C8H12N6NiO2S2 (space group P2_1/c)
functional: hybrid DFT (HSE06)
computed band gap: 5.3 eV

AgNi2CoF8 (space group Cmmm)
functional: hybrid DFT (HSE06)
computed band gap: 0.5 eV

K3Bi2V3O12 (space group C2/c)
functional: hybrid DFT (HSE06)
computed band gap: 4.2 eV

Gd3BiRh4O14 (space group R-3m)
functional: hybrid DFT (HSE06)
computed band gap: 0.0 eV